{"compound": "orthorhombic TiGeO4", "space_group": "Pmmm", "method": "HSEsol", "calculated largest gap near EF [eV]": 3.185, "calculated energy gap between occupied and unoccupied states [eV]": 3.185}
{"compound": "tetragonal TaRuRh2", "space_group": "P4/mmm", "system": "neutral Rh on the Ta site, calculated in a cell of 32 atoms", "method": "r2SCAN+SOC", "DOS near EF (about ±0.4 eV) [states/eV per atom]": 0.817}